First-principles data

crystal & theory & remark & result \\
\hline
isolated Co adatom at the A-type step (square microfacet) of Pd(111) & transition-state theory on RPBE with PBEsol's prefactor & the same calculation in r2SCAN+rVV10 missed its lab check on barriers; the adatom is metastable, as it's lower once it enters or rearranges the surface; the slab's magnetism may be an artefact & rate per path of hopping on the terrace (25 °C) 3.5e+10 s⁻¹; rate per path of hopping on the terrace (100 °C) 8.5e+10 s⁻¹ \\
single Cr adatom at a densely packed step edge of W(110) & transition-state theory on r2SCAN+rVV10 & this method missed its lab check on barriers; functionals disagree on its spin; the slab's magnetism may be an artefact & rate per path of hopping on the terrace (25 °C) 370000 s⁻¹; rate per path of hopping on the terrace (100 °C) 8.9e+06 s⁻¹; rate per path of hopping on the terrace (250 °C) 3.4e+08 s⁻¹; rate per path of hopping on the terrace (400 °C) 2.5e+09 s⁻¹ \\
a single Ni adatom at a close-packed step of Rh(100) & transition-state theory on RPBE with PBEsol's prefactor & the same calculation in r2SCAN+rVV10 missed its lab check on barriers & rate per path of hopping on the terrace (25 °C) 0.78 s⁻¹; rate per path of hopping on the terrace (100 °C) 270 s⁻¹; rate per path of hopping on the terrace (250 °C) 210000 s⁻¹; rate per path of hopping on the terrace (400 °C) 8.6e+06 s⁻¹ \\
single Pt adatom at a densely packed step edge of Ag(100) & transition-state theory on RPBE with r2SCAN+rVV10's prefactor & the same calculation in r2SCAN+rVV10 missed its lab check on barriers; the adatom is metastable, as it's lower once it enters or rearranges the surface & rate per path of hopping on the terrace (25 °C) 0.00025 s⁻¹; rate per path of hopping on the terrace (100 °C) 0.41 s⁻¹; rate per path of hopping on the terrace (250 °C) 1900 s⁻¹; rate per path of hopping on the terrace (400 °C) 200000 s⁻¹ \\
single Bi adatom at a densely packed step edge of Ir(100) & transition-state theory on r2SCAN+rVV10 & this method missed its lab check on barriers & rate per path of hopping on the terrace (25 °C) 0.00012 s⁻¹; rate per path of hopping on the terrace (100 °C) 0.21 s⁻¹; rate per path of hopping on the terrace (250 °C) 1100 s⁻¹; rate per path of hopping on the terrace (400 °C) 120000 s⁻¹ \\